According to r2SCAN+rVV10 shifted to the HSE06 gap, monoclinic NaCeP2Se6 in P21/c, No. 14 has a static index of refraction (electronic only) of 2.40, a high-frequency dielectric constant of 5.78, a real part of the complex refractive index at 589 nm of 2.51, a long-wavelength birefringence of 0.102, a Δn at 589 nm of 0.112 and an Abbe number V_d of 18. At the r2SCAN+rVV10 shifted to the HSE06 gap level, triclinic C34H26O4 in P-1, No. 2 shows a static index of refraction (electronic only) of 2.00, a high-frequency dielectric constant of 4.01, a long-wavelength birefringence of 0.709, a Δn at 589 nm of 0.333, a direct optical absorption onset E_onset at 1 μm⁻¹ of 1.88 eV and a theoretical offset of the absorption onset above the band gap of 0.03 eV. According to r2SCAN+U shifted to the HSE06 gap, Zn3Mn3(AsO4)4 in P21/c has a static index of refraction (electronic only) of 1.80, a high-frequency dielectric constant of 3.25, a real part of the complex refractive index at 589 nm of 1.83, a long-wavelength birefringence of 0.044, a Δn at 589 nm of 0.048 and an Abbe number V_d of 36. At the r2SCAN shifted to the HSE06 gap level, rhombohedral AgInS2 in R-3m, No. 166 shows a static index of refraction (electronic only) of 2.47, a high-frequency dielectric constant of 6.12, a real part of the complex refractive index at 589 nm of 2.65, a long-wavelength birefringence of 0.179, a Δn at 589 nm of 0.175 and a direct optical absorption onset E_onset at 1 μm⁻¹ of 2.85 eV. As measured, AgInS2 (chalcopyrite, I-42d) has a refractive index of 2.5.